Simulation summary

Mg2SnGeN4 [Pc, No. 7], (100) biaxial strain, ε = -0.75% | GGA-PBE | directional harmonic mean hole mass ⟨1/mh*⟩⁻¹ 0.592 m_e | ΔE vs. the undeformed cell 1.396 meV per atom | half-trace of the in-plane stress tensor (compression negative) -2.152 GPa
ScIn2GaO6 [R3, No. 146] | DFT-LDA | bulk elastic modulus 195 GPa
CrMoO6 [P21/m], -1.5% biaxial strain in the (001) plane | AM05 | calculated bandgap energy 1.29 eV
ZrFeBC [P4mm, No. 99] | MACE-MPA-0 (machine-learned potential) | bulk elastic modulus 194 GPa